Crystal & Case & Method & Remark & log10 of the ratio of the uptake rate on Cu(111) to that on HfO2 at 250 °C & log10 of the ratio of the uptake rate on Cu(111) to that on HfO2 at 350 °C \\
\hline
clean Cu(111) surface versus an a-HfO2 surface with 6.7 OH groups per nm² & initial uptake of (cyclopentadienyl)tris(dimethylamido)hafnium after the inhibitor 3-hexyne (100 Pa; a layer with a one-molecule gap in each cell wherever it stays), precursor supplied at 10 Pa & transition-state theory on r²SCAN+rVV10 (no better than guessing on published processes) & this method missed its lab check on sticking probabilities; first steps on ideal surfaces, not a film's selectivity; one patch of a glass that a learned potential made; this approach missed its lab check on selectivity; uptake on Cu(111) is rough & -6.6 & -6.6 \\